DFT results

Calculations on trigonal Y2O2S with GGA-PBE yield an average electron effective mass of 0.68 m_e.
Calculations on Dy11Fe4Tl4In5 (No. 65) with GGA-PBE yield an atomic volume of 24.2 Å³/atom.
Calculations on ordered Al0.6In0.4N (No. 166) with GGA-PBEsol yield a volumetric mass density of 6.325 g/cm^3, a mean nearest-neighbour distance of 2.129 Å, a cell parameter a of 3.031 Å, a cell length c of 37.66 Å and an average distance from the Al site to its 6 nearest neighbors of 2.088 Å.
With GGA-PBEsol, we obtain for LuPdIn (No. 189) (+2% biaxial strain in the (0001) plane) a density of states N(E) averaged over approximately EF ± 0.2 eV of 0.641 states/eV per atom and a ⟨σ∥⟩ (tension positive) of 2.252 GPa.
With GGA-PBE, we obtain for MgCu2Se2 (No. 115) (+0.5% uniaxial strain along [100]) a strain energy of 0.081 meV atom⁻¹ and a stress along the uniaxial loading direction (positive for tension) of 0.293 GPa.
With PBE+D3(BJ), we obtain for ordered MoS1.25Se0.75 (No. 8) a formation energy of -0.88 eV per atom.
With PBE+U, we obtain for CrMnFe2O6 (No. 11) a computed E_CBM − E_VBM over the mesh k-points only (may exceed the true Eg, taken as 0 if below 0.1 eV) of 0.49 eV.
Calculations on Li2TaSbO6 (R3) with MACE-MPA-0 (machine-learned potential) yield an atomic volume of 10.8 Å³/atom.
With GGA-PBEsol, we obtain for 2-MnP4 (P-1) a formation energy of -0.47 eV per atom.
With PBE+D3(BJ), we obtain for ordered Hf0.5Zr0.5Se2 (No. 12) (-2% uniaxial strain along [100]) a cell parameter a of 13.45 Å, a cell length b of 3.740 Å, a cell length c of 6.435 Å, a volumetric mass density of 6.753 g/cm^3, a mean nearest-neighbour distance of 2.667 Å and a shortest Se–neighbor distance in the first coordination shell of 2.663 Å.
Calculations on ZrO2 (No. 137) (-2.4% biaxial strain in the (001) plane) with GGA-PBEsol yield an out-of-plane strain ε⊥ for the (001) orientation of 1.185 %.
With GGA-PBE, we obtain for Co3Fe (Pm-3m) a total magnetic moment per atom of 1.86 Bohr magnetons per atom.